First-principles data

B4Ta2Zr (Immm) / r2SCAN / magnetic moment: 0.00 μB/atom
K2S2TeTi (Cmcm) / r2SCAN+rVV10 / magnetic moment: 0.00 μB/atom
SrAg2GeTe4 (I222) / r2SCAN+rVV10 / magnetic moment: 0.00 μB/atom
LaSbTe (P4/nmm) / LDA / magnetic moment: 0.00 μB/atom
Y2OsC2 (Pnma) / r2SCAN / magnetic moment: 0.00 μB/atom
Ag2CdGeSe2Te2 (C2) / r2SCAN / magnetic moment: 0.00 μB/atom
BaMg4Ag (Pmma) / r2SCAN / magnetic moment: 0.00 μB/atom
B2Cs2LaLiO6 (Pbcm) / r2SCAN / magnetic moment: 0.00 μB/atom
Mn3PdS6 (C2/m) / r2SCAN (remark: the magnetic order is undecided) / magnetic moment: 0.00 μB/atom
CdZn2O3 (Cc) / r2SCAN / magnetic moment: 0.00 μB/atom
Cu5RbS3 (Pmma) / r2SCAN / magnetic moment: 0.00 μB/atom
KSn (I4_1/acd) / r2SCAN / magnetic moment: 0.00 μB/atom
Ir2KO6 (P-31m) / r2SCAN (remark: the magnetic order is undecided) / magnetic moment: 0.00 μB/atom
I2MnO6 (P2_1) / r2SCAN+U / magnetic moment: 0.00 μB/atom
Au2Sc2Sn (P4/mbm) / r2SCAN / magnetic moment: 0.00 μB/atom
CaGeO3 (I4_1/a) / r2SCANh / magnetic moment: 0.00 μB/atom
O8V3Zn (Iba2) / r2SCAN+U (remark: the magnetic order is undecided) / magnetic moment: 0.08 μB/atom
TlFeMo2O8 (P-3m1) / HSE06 (remark: the magnetic order is undecided) / magnetic moment: 0.00 μB/atom
AgCa2GaTe4 (I-42m) / r2SCAN+rVV10 / magnetic moment: 0.00 μB/atom
Lu3O7Ta (C222_1) / r2SCAN / magnetic moment: 0.00 μB/atom
BaNiO5Pr2 (Immm) / r2SCAN+U (remark: 4f moments left out) / magnetic moment: 0.00 μB/atom
LaSI (Pbca) / HSE06+D3 / magnetic moment: 0.00 μB/atom
orthorhombic LaO3Y (Pnma) / r2SCANh / magnetic moment: 0.00 μB/atom
MgNb4O12V (P1) / r2SCAN+U / magnetic moment: 0.00 μB/atom